Computed values

[r2SCAN] monoclinic Cu₂Mg₃Y₂ (C2/m): zz component of the Y electric-field-gradient tensor in its principal axis system = -3.27 ×10²¹ V/m², asymmetry parameter of the electric field gradient at Y = 0.36, zz component of the Cu electric-field-gradient tensor in its principal axis system = -3.31 ×10²¹ V/m², asymmetry parameter of the electric field gradient at Cu = 0.09, absolute value of the nuclear quadrupole coupling constant of copper = 17.6 MHz, max. NQR freq. (Cu) = 8.82 MHz
[r2SCAN] rhombohedral Zr₇Sr₂O₁₆ (R3̄): zz component of the Sr electric-field-gradient tensor in its principal axis system = -3.74 ×10²¹ V/m², asymmetry parameter of the electric field gradient at Sr = 0.00, absolute value of the nuclear quadrupole coupling constant of strontium = 27.6 MHz, max. NQR freq. (Sr) = 4.60 MHz